{"formula": "monoclinic Ge2SeS", "sg": "P21/m, monoclinic", "xc": "r2SCAN+rVV10", "net magnetic moment μ [μB/atom]": 0.00}